We ran HSE06 on r2SCAN geometries on a Ga atom (bonded to 4 O; 3.54 Å from the defect) at interstitial H (charge -1; as a hydroxyl; nearest metals Ga at 2.4 Å, Zn at 2.6 Å, In at 2.8 Å, Ga at 3.1 Å and Zn at 3.3 Å) in amorphous-phase InGaZnO₄ (remark: such values missed their lab check; a learned potential made the glass; metals trap two of the electrons, and in HSE06 such forms are almost never as stable as charge +1; includes a lasting rearrangement of the glass) and found that its C_Q(⁷¹Ga) is 26.2 MHz.

We ran r²SCAN on a Ga atom (bonded to 5 O; 3.99 Å from the defect) at an O vacancy holding one H (charge +1; as H on metal; the missing O was bonded to 2 Ga and 1 Zn; nearest metals Ga at 1.8 Å, Zn at 1.9 Å, Zn at 2.5 Å, Ga at 3.2 Å and Zn at 3.6 Å) in amorphous oxide of Ga and Zn in the atomic ratio 1:2 (remark: such values missed their lab check; a learned potential made the glass; includes a lasting rearrangement of the glass; the sign means little, as η is near 1) and found that its C_Q(⁷¹Ga) is -30.9 MHz and its EFG tensor asymmetry is 0.91.